hexagonal La2O3 in P-3m1, Zn_{La} center, charge +2, spin 3/2, about C3v symmetry, nucleus: La with 7 O at 2.32 to 2.78 Å, 5.33 Å from the atom with the most spin, mean of 3 alike
functional: HSE06
remark: a lower, rearranged state exists; the ground state is unsure
atomic spin population (Voronoi partitioning): 0.001 electrons

Rh(CH2CHCH2)(CO)2* + O* → Rh(CO)2* + CH2CH(CH2)O* on Rh(100)
functional: r2SCAN+rVV10//rev-vdW-DF2
remark: this method puts whole depositions too far uphill
reaction energy at infinite separation of the adsorbed species: 0.34 eV